Compound	Symmetry	System	Theory	Result
Cu2S	P43212	-	r2SCAN+rVV10	max. principal κL (300 K, BTE, r2SCAN) 1.32 W/mK
Hf4N (hafnium nitride)	Pm-3m	(3 1 0) surface	r²SCAN	surface energy σ 2.21 J/m^2